Simulation summary

At the r2SCAN+rVV10 level, Ag3NbTe2Se2 [Cmm2] (at 600 K) shows a lattice thermal conductivity within one 100 nm grain (a) of 0.58 W/(m K), a lattice thermal conductivity within one 100 nm grain (b) of 0.62 W/(m K) and a lattice thermal conductivity within one 100 nm grain (c) of 0.60 W/(m K). According to r2SCAN+rVV10, orthorhombic As1 In1 Sr1 [Pnma] (at 300 K) (remark: metallic, and in good metals electrons carry most of the heat; the lattice part leaves out scattering by electrons, so may be too high) has a lattice thermal conductivity within one 100 nm grain (a) of 0.97 W/(m K), a lattice thermal conductivity within one 100 nm grain (b) of 1.8 W/(m K) and a lattice thermal conductivity within one 100 nm grain (c) of 1.1 W/(m K).